Calculated properties

Formula & Symmetry & System & Method & Remark & Result \\
\hline
Rh2O3 & R-3c & +1% biaxial strain in the (10-10) plane & DFT (PBEsol) & doubtful & strain energy 1.912 meV/atom \\
aluminum oxide & R3m & (0001) biaxial strain, ε = -0.75% & DFT-LDA & - & strain energy 2.032 meV/atom; avg. in-plane stress (+ = tension) -4.634 GPa \\
MoSeTe & - & 2D slab, biaxial strain ε$_{∥}$ = +1.2% & Stillinger-Weber (force field) & - & strain energy 3.484 meV/atom; mean normal membrane stress (tension positive) 1.330 N/m \\
InGa$_{2}$AlO$_{6}$ & R3 & (0001) biaxial strain, ε = +1% & DFT (PBE) & - & strain energy 2.506 meV/atom; avg. in-plane stress (+ = tension) 4.095 GPa \\